DFT results

Task: estimate the r²SCAN result for Rh2CoAl4 [R-3m].
Answer: near-Fermi-level density of states (DOS, window half-width ≈ 0.2 eV) 0.540 states/eV per atom